Computed values

compound; symmetry; system; method; remark; result
(111) surface of silicon with every outermost atom terminated by a single hydrogen atom; -; etch step (*Si)GeCl3 + H2O(g) → *SiH + GeCl3(OH)(g) (H2O breaking the last Ge-Si back bond), in-plane cell area of 1.15 nm²; r2SCAN+rVV10; not checked against measurements; "reactant adsorption energy (negative if bound) -0.26 eV; overall reaction energy (isolated reactants to isolated products) 0.50 eV; ΔE (separated reactants → adsorbed products) 0.20 eV; E_des of the gaseous product 0.30 eV"
monoclinic hafnium oxide; -; (F(i)–N(O)) defect complex, charge -1, spin 1/2, on the O site with 3 Hf at a mean 2.08 Å, about C1 symmetry, nucleus: Hf with 7 O at 2.04 to 2.25 Å, 4.37 Å from the atom with the most spin; PBEsol on HSE06 geometries; this charge is never the stable one; integrated spin magnetization in the atom's Voronoi volume 0.005 electrons
wurtzite AlN with 8.33% B on the cation sublattice, the B atoms occupying only every other basal plane; -; no applied stress, Al44B4N48 supercell, polarity inversion in 48 f.u. via the lowest-energy unconstrained route found; DFT (PBEsol); not checked against measurements; ΔE_sw (switching barrier) 84.0 meV per formula unit
α-cristobalite SiO2(101) at a surface fluorine coverage of 4.9 nm⁻²; -; "C atom (bonded to H, N and C; one of 2 alike) of intact adsorbed pyridine, adsorbed at an areal density of 0.61/nm²"; HSE06 ΔSCF on r2SCAN+rVV10 geometries; not checked against measurements; core-level C 1s binding-energy shift (relative to C bonded to H, N and C in gaseous pyridine) 1.09 eV
pristine molybdenum (110) surface; -; one impact of a neutral 25 eV Ar atom, normal incidence, aimed 0.1 Å from the center of the widest gap in the top layer, impact parameters 1.56 and 1.72 Å to two top-layer Mo atoms, slab temperature 0 K, depth measured from the topmost host atom (negative above it); r2SCAN molecular dynamics; one trajectory, not a mean; "depth of the impinging particle after 48.8 fs of simulation time -0.06 Å; depth of the impinging particle after 116.5 fs of simulation time -0.93 Å; depth of the impinging particle after 137.1 fs of simulation time -1.59 Å; depth of the impinging particle after 156.3 fs of simulation time -2.24 Å; depth of the impinging particle after 193.9 fs of simulation time -3.54 Å"
AlH(CH3) adsorbed on Al-terminated θ-CuAl2(001) precovered with 2.2 hfac per nm²; -; 1.83 nm² cell, hfac: hexafluoroacetylacetonate; r2SCAN+rVV10//rev-vdW-DF2; "the same calculation in rev-vdW-DF2 missed its lab check on clean surfaces; the layer rearranges into a lower form than its reference; the search may have missed a lower arrangement of the layer"; formation energy using bulk aluminum and the gas-phase CH4 molecule as references -0.18 eV
clean (111) surface of copper; -; "reaction Ru(EtCp)2 → C14H17Ru* + H* (by C-H scission; Ru(EtCp)2 = bis(ethylcyclopentadienyl)ruthenium) at a full inhibitor layer of methanethiol (bound by MeSH → CH3S* + ½ H2; 6.1 per nm²), in-plane cell area 1.48 nm², pressure of the gas 10 Pa"; transition-state theory on rev-vdW-DF2//r2SCAN+rVV10; "not checked against measurements; a surface atom is drawn up, over an unknown barrier; an unconfirmed saddle; assumes that the H is carried off; with estimated vibrations"; "log10 of net reaction events per site per second at 150 °C, disregarding competing reactions -17.0; log10 of net reaction events per site per second at 250 °C, disregarding competing reactions -13.9; log10 of net reaction events per site per second at 350 °C, disregarding competing reactions -11.7"
self-trapped holes (a peroxide at charge +2) in amorphous InGaZnO4 of low density (4.75 g/cm³); -; on atoms within a few Å of an O site at the top of the valence band, originally bonded to Zn at 1.87 Å, In at 2.08 Å, In at 2.10 Å; HSE06 (relaxed in HSE06); "a learned potential made the glass; not checked against measurements, and a related check on crystals missed; one site in one model"; correlation energy U including structural relaxation -0.91 eV
W at the (10-12)[1-210] symmetric tilt boundary in hexagonal close-packed Ru; -; substitutional at Ru site, 1.46 solute atoms/nm²; DFT (r2SCAN); -; "minimum W-Ru distance 2.59 Å; W solute Bader net charge 0.88 e; normal expansion relative to the clean grain boundary 0.01 Å"
a-GaZnO (Ga:Zn = 1:5); -; "O atom (bonded to 2 Ga and 2 Zn; 3.92 Å from the defect) at interstitial H (charge +1; as a hydroxyl; nearest metals Zn at 2.6 Å, Zn at 2.7 Å, Zn at 2.8 Å, Zn at 3.0 Å and Zn at 3.0 Å)"; DFT (r2SCAN); "not checked against measurements; a learned potential made the glass; includes a lasting rearrangement of the glass; without the cell's charged background, about 0.2 eV higher per unit of positive charge; with the core hole its sign may differ"; "O 1s BE shift (initial state only) vs. mean O BE of the defect-free film 0.85 eV; defect-induced initial-state shift in the O 1s binding energy of the same atom 0.09 eV"
Mo2Ni6P3; Pmmn; structure optimized with r2SCAN, axes chosen so that b > c > a; r2SCAN + SOC; -; "a-axis ρ₀λ figure of merit in the constant-mean-free-path approximation 17.3 ×10⁻¹⁶ Ω m²; product of bulk resistivity and electron mean free path for current along b, with constant mean free path 31.4 ×10⁻¹⁶ Ω m²; product of bulk resistivity and electron mean free path for current along c, with constant mean free path 24.1 ×10⁻¹⁶ Ω m²; constant-mean-free-path ρλ (harmonic mean over the three principal axes) 22.9 ×10⁻¹⁶ Ω m²"
rhombohedral lithium niobate; R3c; Si(i); hybrid DFT (HSE06); this charge state isn't settled; "r_min(Si–O), charge state q = +2 1.65 Å; r_min(Si–O), charge state q = 0 1.63 Å"
gas-phase reaction Si(CH3)2(N(CH3)2)2 + HOSiH2OSiH2OH → Si(CH3)2(N(CH3)2)(OSiH2OSiH2OH) + HN(CH3)2; -; "second reactant: a molecular model of a pair of neighbouring silanols; surface modeled: silica"; PBE0-D3(BJ)//ωB97X-D3(BJ); not checked against measurements; Δ_rH(298 K) -94.6 kJ/mol
gas-phase reaction of CoCl2 with HCl giving the oxidative-addition product CoHCl3; -; -; ωB97X-D3(BJ); spin-contaminated; "doublet TS entropy relative to isolated reactants (T = 298 K, p = 1 bar) -117.0 J/(mol K); zero-point energy correction to the activation enthalpy from separated reactants (doublet pathway) 0.8 kJ/mol"
clean RuAl(110); -; "surface Ru atom (bonded to 6 Al and 4 Ru, and to C of the adsorbate; 0.1 Å above the adsorbate-free surface's top heavy atom) beside reacted SiMe3(OMe) (split into C3H9OSi (on Al and Ru) and CH3 (on Al and Ru)), adsorbed at an areal density of 1.00/nm²"; PBEsol ΔSCF on r2SCAN+rVV10 geometries; "its lab check passed, but had no case like this; its calibration, in a metal, may not carry over; other products may be lower"; Ru 3d5/2 core-level binding energy relative to E_F (calibrated against one experimental peak) 278.80 eV
amorphous 5:1:6 indium-gallium-zinc oxide; -; "Zn atom (bonded to 5 O; 3.40 Å from the defect) at interstitial H (charge +1; as a hydroxyl; nearest metals Zn at 2.6 Å, Ga at 2.7 Å, Zn at 2.8 Å, Zn at 2.8 Å and In at 2.9 Å)"; LAK on r2SCAN geometries; "such values missed their lab check; a learned potential made the glass"; C_Q (e²qQ/h) of ⁶⁷Zn 9.3 MHz